3R-MoS2 (R3m), sheet, 5 layers by PBE+D3(BJ) → mean distance to the nearest neighbour 2.400 Å, height between the outermost atoms 27.16 Å, mean spacing of the layers 6.008 Å
Fe1 Pt1 Si2 (001) (P2<sub>1</sub>), thickness t = 4.7 Å by DFT-PBE (remark: doubtful) → mean distance to the nearest neighbour 2.348 Å, distance between the film's outermost nuclei 2.885 Å, shortest distance between two atoms 2.314 Å
Co2 Ni1 Si6 (100) (I4/mmm), thickness t = 3.8 Å by DFT-PBEsol → mean distance to the nearest neighbour 2.274 Å, distance between the film's outermost nuclei 2.058 Å, shortest distance between two atoms 2.253 Å
Cd2 Se1 Te1 (11-20) (P3m1), thickness t = 6.8 Å by DFT-PBE → mean distance to the nearest neighbour 2.684 Å, distance between the film's outermost nuclei 5.081 Å, shortest distance between two atoms 2.609 Å
Al4 Sr1, (100) thin film, approx. thickness 11 Å, Ga instead of the outermost Al by DFT-PBEsol → mean distance to the nearest neighbour 2.774 Å, height between the outermost atoms 8.861 Å, distance from a replaced site to the nearest atom of the rest of the film 2.647 Å
C2 Nb1 V1 (110) (P4/mmm), thickness t = 6.5 Å by DFT-PBE → mean distance to the nearest neighbour 2.097 Å, distance between the film's outermost nuclei 4.493 Å, shortest distance between two atoms 1.976 Å
WSn2 (P6222), (0001) surface, 12.5 Å film by DFT-PBE → mean distance to the nearest neighbour 2.805 Å, distance between the film's outermost nuclei 10.37 Å, shortest distance between two atoms 2.686 Å
Hf1 O4 Ti1 (001) (C2/m), thickness t = 14.5 Å by DFT-PBEsol → mean distance to the nearest neighbour 1.931 Å, distance between the film's outermost nuclei 13.04 Å, shortest distance between two atoms 1.803 Å
Ge1 O4 Si1 (010) (Pc), thickness t = 7.1 Å by DFT-PBEsol → mean distance to the nearest neighbour 1.628 Å, distance between the film's outermost nuclei 6.193 Å, shortest distance between two atoms 1.621 Å
Ca2 Cl2 Cu1 O2 (100) (I4/mmm), thickness t = 9.6 Å by DFT-PBEsol → mean distance to the nearest neighbour 2.275 Å, distance between the film's outermost nuclei 7.812 Å, shortest distance between two atoms 1.905 Å
Au (001), thickness t = 4.2 Å by DFT-PBE → mean distance to the nearest neighbour 2.903 Å, distance between the film's outermost nuclei 2.029 Å, shortest distance between two atoms 2.903 Å
Cd1 La2 Rh2 (100) (P4/mbm), thickness t = 11.4 Å by DFT-PBEsol → mean distance to the nearest neighbour 2.740 Å, distance between the film's outermost nuclei 10.27 Å, shortest distance between two atoms 2.676 Å
Ga1 P1 (110), thickness t = 13.6 Å by DFT-r2SCAN → mean distance to the nearest neighbour 2.341 Å, distance between the film's outermost nuclei 11.95 Å, shortest distance between two atoms 2.316 Å
Ni3Pd (Pmmn), (100) surface, 6.3 Å film by DFT-PBE → mean distance to the nearest neighbour 2.519 Å, distance between the film's outermost nuclei 4.324 Å, shortest distance between two atoms 2.499 Å
Al1 As2 Ga1 (11-20) (P3m1), thickness t = 8.0 Å by DFT-r2SCAN → mean distance to the nearest neighbour 2.420 Å, distance between the film's outermost nuclei 6.429 Å, shortest distance between two atoms 2.398 Å
Ge2 La1 Ni2 (100) (I4/mmm), thickness t = 6.2 Å by DFT-PBEsol → mean distance to the nearest neighbour 2.455 Å, distance between the film's outermost nuclei 4.289 Å, shortest distance between two atoms 2.255 Å
Ge1 O4 Pb1, (010) thin film, t<sub>film</sub> ≈ 10 Å, surface ∥ parent {110}_tet, S replacing the outermost O by DFT-PBE → mean distance to the nearest neighbour 2.029 Å, height between the outermost atoms 10.68 Å, distance from a replaced site to the nearest atom of the rest of the film 2.338 Å
orthorhombic PtSi (100), thickness t = 8.5 Å by DFT-PBE → mean distance to the nearest neighbour 2.407 Å, distance between the film's outermost nuclei 7.454 Å, shortest distance between two atoms 2.370 Å
Si2 Ti1, (001) thin film, approx. thickness 7 Å, Al instead of the outermost Si by DFT-PBEsol → mean distance to the nearest neighbour 2.535 Å, height between the outermost atoms 5.867 Å, distance from a replaced site to the nearest atom of the rest of the film 2.557 Å
Nb1 Si6 Ta2 (001) (C222), thickness t = 19.7 Å by DFT-r2SCAN → mean distance to the nearest neighbour 2.576 Å, distance between the film's outermost nuclei 17.68 Å, shortest distance between two atoms 2.529 Å
As1 P1 Ta2 (010) (Imm2), thickness t = 3.4 Å by DFT-PBE → mean distance to the nearest neighbour 2.463 Å, distance between the film's outermost nuclei 4.808 Å, shortest distance between two atoms 2.425 Å
C1 N1 Ti4 (100) (Cmmm), thickness t = 14.1 Å by DFT-PBE → mean distance to the nearest neighbour 2.081 Å, distance between the film's outermost nuclei 13.11 Å, shortest distance between two atoms 2.025 Å
C3 Nb1 Ta1 V1 (010) (Imm2), thickness t = 4.4 Å by DFT-PBE → mean distance to the nearest neighbour 2.101 Å, distance between the film's outermost nuclei 2.396 Å, shortest distance between two atoms 2.068 Å
Al1 As1 In1 P1 (11-20) (P3m1), thickness t = 6.2 Å by DFT-PBE → mean distance to the nearest neighbour 2.451 Å, distance between the film's outermost nuclei 4.852 Å, shortest distance between two atoms 2.327 Å
Br1 N1 Sn2 (Pmn2<sub>1</sub>), freestanding sheet, 1L nanosheet by PBE+D3(BJ) → mean distance to the nearest neighbour 2.386 Å, height between the outermost atoms 8.610 Å, lattice constant a 3.642 Å, lattice constant b 4.602 Å
Cs1 Cu1 O1 (100) (Cmcm), thickness t = 5.9 Å by DFT-PBEsol → mean distance to the nearest neighbour 2.161 Å, distance between the film's outermost nuclei 3.326 Å, shortest distance between two atoms 1.832 Å
As1 Nb1 (100) (I4<sub>1</sub>md), thickness t = 5.2 Å by DFT-PBEsol → mean distance to the nearest neighbour 2.556 Å, distance between the film's outermost nuclei 3.677 Å, shortest distance between two atoms 2.450 Å
Mo1 Te4 W1 (Pmn2<sub>1</sub>), freestanding sheet, N = 4 layers by PBE+D3(BJ) → mean distance to the nearest neighbour 2.740 Å, height between the outermost atoms 24.48 Å, mean spacing of the layers 6.777 Å
TaNbAsP (Imm2), (010) surface, 3.4 Å film by DFT-PBE → mean distance to the nearest neighbour 2.458 Å, distance between the film's outermost nuclei 4.776 Å, shortest distance between two atoms 2.416 Å
Ge2 Mn2 Th1 (100) (I4/mmm), thickness t = 6.0 Å by DFT-PBEsol → mean distance to the nearest neighbour 2.501 Å, distance between the film's outermost nuclei 4.045 Å, shortest distance between two atoms 2.322 Å
Co1 Ir1 (11-20) (R-3m), thickness t = 8.0 Å by DFT-PBE (remark: not the ground state) → mean distance to the nearest neighbour 2.508 Å, distance between the film's outermost nuclei 6.460 Å, shortest distance between two atoms 2.479 Å
TiCoNiAl (P4mm), (110) surface, 4.2 Å film by DFT-PBE → mean distance to the nearest neighbour 2.419 Å, distance between the film's outermost nuclei 2.418 Å, shortest distance between two atoms 2.357 Å